formula & symmetry & case & method & remark & ω$_{max}$(Γ) [1/cm] \\
\hline
cubic Rh$_3$Ir & Pm$\bar{3}$m, no. 221 & uniaxial strain ε = +1.5% along [001] & PBEsol & without LO-TO splitting & 231 \\
orthorhombic WAlO$_4$ & Cmmm, no. 65 & biaxially strained by +3.6% in the (010) plane, cell otherwise fixed & MACE-MPA-0 (machine-learned potential) & doubtful: it relaxed to a cell whose proportions differ from the given one's by over 8%; without LO-TO splitting & 660 \\
Cd2HgZn3Se6 & P3m1 & - & PBEsol & without LO-TO splitting & 232 \\
cubic HfFeIrIn & F$\bar{4}$3m, no. 216 & biaxially strained by +2.4% in the (110) plane, cell otherwise fixed & PET-MAD-S 1.6 (machine-learned potential) & without LO-TO splitting & 204 \\
rhombohedral Li$_2$MoBr$_6$ & R$\bar{3}$, no. 148 & - & r2SCAN+rVV10 & without LO-TO splitting & 285 \\
cubic LaZn$_4$Pd & F$\bar{4}$3m, no. 216 & - & HISS & without LO-TO splitting & 232 \\
B$_{2}$BaMgO$_{5}$ & C2, No. 5 & (100) biaxial strain, ε = -1% & HSE06 & without LO-TO splitting & 1401 \\
Zr2N2Se & P63/mmc & - & r2SCAN & without LO-TO splitting & 647 \\